Hf2N4NbZr (#156) by MACE-MPA-0 (machine-learned potential) → isotropic shear modulus μ (Hill approximation) 160.7 GPa, Young's modulus (Voigt–Reuss–Hill average) 406.4 GPa, C11 515.5 GPa, C12 167.5 GPa, C13 174.2 GPa, C33 529.5 GPa
HfPtS3Se (#8) by optB86b-vdW (remark: doubtful: it includes the strain energy of another functional's geometry) → E_f -0.97 eV per atom
Al2PSbO8 (Cmmm) by MN12-SX → calculated Eg^dir 4.661 eV
RuNiCu (P4mm) by SevenNet-0 (machine-learned potential) → bulk elastic modulus 201 GPa
Cu3Au-type MnNi3, -1% [001] uniaxial strain by HISS (remark: doubtful: the run may have ended in a false, metastable or unconverged electronic or spin state) → net spin moment 1.48 Bohr magnetons per atom [experiment: unstrained MnNi3 (Cu3Au(L1_2) type, ordered, Pm-3m): saturation moment per atom = 1.1 μB (extrapolated to 0 K, highest reported value)]
PbTi2 (#63) by MACE-MPA-0 (machine-learned potential) → average volume per atom 19.2 A^3/atom
BaGeP2S8 (C2/m) by PBEsol → lowest zone-center optical phonon frequency (negative if imaginary) -45.08 cm-1
La2Rh (#166) by vdW-DF-C09 → lowest zone-center optical phonon frequency (negative if imaginary) 87.40 cm-1
As4B2Ga3N (#160) by r2SCAN → average volume per atom 16.7 A^3/atom
AlGaMn4 (#65), (001) biaxial strain, ε = -3.6% by r2SCAN → D(E) averaged from about 0.2 eV below to about 0.2 eV above EF 0.926 states/eV per atom, strain-induced change in total energy 47.45 meV per atom, ⟨σ∥⟩ (tension positive) -20.30 GPa
Al6CuTa (#123), at the lattice parameters of TiTaAl6 by HISS → D(E) averaged from about 0.2 eV below to about 0.2 eV above EF 0.323 states/eV per atom
Pt, (110) biaxial strain, ε = +0.5% by PET-OMAD-S (machine-learned potential) → strain-induced change in total energy 0.567 meV per atom, ⟨σ∥⟩ (tension positive) 1.229 GPa
MgO2Zn (#31) by LDA → average volume per atom 12.1 A^3/atom
Co2P2Y (#139), -2.4% biaxial strain in (100), no Poisson relaxation by AM05 → calculated band-gap energy 0.00 eV
In2MgN4Zr (#121) by PBEsol → E_f -0.62 eV per atom
Al2GaN4Sc (#156), -1.5% [0001] uniaxial strain by HSE06+BSE → Eb^exc of the direct-exciton ground state 0.347 eV, lowest bright exciton energy 4.001 eV, refractive index n at 589 nm with electron-hole interaction 2.438
AlGa3N3P (#160) by WC (remark: doubtful: the gap is so narrow that the bands may be inverted) → electron effective mass m* 0.21 m_0
Pd3Se5Te (#146) by rVV10 → calculated band-gap energy 0.00 eV
AgAu4In (#12) by HSE06 → lowest zone-center optical phonon frequency (negative if imaginary) 40.99 cm-1
Pb4SeTe3 (#123) by r2SCAN → lowest zone-center optical phonon frequency (negative if imaginary) -53.38 cm-1
Cl2PZn2 (#12), at the lattice parameters of Hg2PCl2 by HSE06 → calculated band-gap energy 2.66 eV
Al2Se4Zn (#111), +1.5% strain along [110], no Poisson relaxation by PBEsol+U → lowest zone-center optical phonon frequency (negative if imaginary) 81.56 cm-1, mean electronic dielectric constant ε∞ 6.560, polarization-averaged long-wavelength refractive index 2.561
S3SnTeZr (#156) by r2SCAN+rVV10 → E_f -1.02 eV per atom
Ir3Ti (#166) by PET-OMAD-S (machine-learned potential) → bulk elastic modulus 295 GPa